DFT results

| formula | case | method | remark | adsorption energy of the reactant in the initial state, negative when bound [eV] | E(product) − E(separated reactants) [eV] |
|---|---|---|---|---|---|
| Si(100)-(2×1) passivated with one F per dimer atom (two per dimer) | etch step (*Ge)2SiF2 + HF(g) → (*Ge)SiF3 + *GeH (HF breaking the Si-Ge back bond; once the site has reacted with 1 F2; Ge in place of two of the site's Si neighbours), surface unit cell of 1.18 nm² | rev-vdW-DF2//r²SCAN+rVV10 | not checked against measurements | -0.28 | -0.97 |